{"formula": "monoclinic HgC4N2H4Cl2", "sg": "C2/m", "xc": "HSE06 hybrid DFT", "high-frequency dielectric constant": 3.29, "n": 1.81, "birefringence magnitude": 0.146, "reflectance R (hν < Eg)": 0.084, "electronic polarizability volume [Å³ per formula unit]": 17.3}